Calculated properties

When gaseous VH(vinyl)3 (name: hydridotrivinylvanadium) is calculated with ωB97M-V without VV10//ωB97X-D3(BJ) (remark: not checked against measurements), the mean static electronic polarizability is 16.8 Å³.
We ran ωB97M-V without VV10//ωB97X-D3(BJ) on gaseous SeCl(OSiMe3) (name: chloro(trimethylsiloxo)selenium) (remark: not checked against measurements) and found that its mean static electronic polarizability is 16.0 Å³.